Calculated properties

With r2SCAN, we obtain for cubic double perovskite Ba2YBiO6 a shear modulus of elasticity of 76 GPa and a Young's modulus of 190 GPa.
Calculations on ScTi8N11 [C2/m] with r2SCAN yield a net magnetic moment μ of 0.00 μB per atom.